α-cristobalite SiO<sub>2</sub>(101) surface with 4.9 single silanol groups per nm², band of the O-H stretch of weakly hydrogen-bonded OH bonded to Si (one mode per cell) at the reacting site before the step Y-O-H* + HfCl4 → Y-O-HfCl3* + HCl (earlier: YCp3 binds at O-H and loses Cp as CpH, then H2O replaces the grafted group's Cp with OH, releasing CpH (twice)), 1.6 nm² supercell
functional: r²SCAN+rVV10
remark: such values missed their lab check in r2SCAN+rVV10; one OH had gained or lost an atom beforehand, which the equation doesn't show; noisy force constants; rough for a hydrogen-bonded group
anharmonic wavenumber (Morse estimate): 3485 cm-1